## WV3Se8 (Cm), sheet, 1 layer
HSEsol results
largest spin moment on one atom: 1.398 μB

## As4 Ga4 S1 Zn1 (11-20) (R3m), slab thickness = 6.0 Å
r2SCAN+D3(BJ)-ATM results
surface energy: 0.83 J/m²

## Bi3 Cu1 Hf2 (P-4m2), palladium on the copper site ($\mathrm{Pd_{Cu}}$), sublattice concentration 1/4
r2SCAN+SOC results
remark: doubtful: it includes the strain energy of another functional's geometry
substitution energy: -0.90 eV

## La2 Li1 O6 Re1 (P2$_{1}$/c)
hybrid DFT (HSE06) results
volume: 12.5 Å³ per atom

## Ca2 Ni1 Rh3 (R-3m), neutral interstitial hydrogen ($\mathrm{H_{i}}$), cell size N$_{atoms}$ = 24
HSE12 results
density of states within about 0.4 eV of the Fermi level: 0.443 states/eV per atom

## At1 Cd4 Cl7 (P1)
DFT (r2SCAN) results
bulk modulus: 6 GPa

## Mo3 Ta2 (110) (P4/mmm), slab thickness = 9.0 Å
r2SCAN+SOC results
work function: 4.58 eV

## Mg1 Sn2 Y1 (P4/mmm), calcium on the magnesium site ($\mathrm{Ca_{Mg}}$), sublattice concentration 1/8
optB86b-vdW results
remark: doubtful: it includes the strain energy of another functional's geometry
substitution energy: -0.41 eV

## Br2 Cl4 Cs2 Hf1 (C2/m)
PET-MAD-S 1.6 (machine-learned potential) results
volume: 32.6 Å³ per atom

## Ag1 F5 K1 (100) (C2/m), slab thickness = 4.2 Å
DFT (PBEsol) results
density of states within about 0.2 eV of the Fermi level: 0.072 states/eV per atom

## Cd1 Mg1 O6 Zn4 (Pm)
DFT (r2SCAN) results
computed widest gap near the Fermi level: 1.097 eV
computed gap between filled and empty levels: 1.097 eV

## Hf1 P2 Sr1 (R3m), antimony on the phosphorus site ($\mathrm{Sb_{P}}$) (6-fold site), sublattice concentration 1/14
r2SCAN+SOC results
remark: doubtful: it includes the strain energy of another functional's geometry
substitution energy: 1.48 eV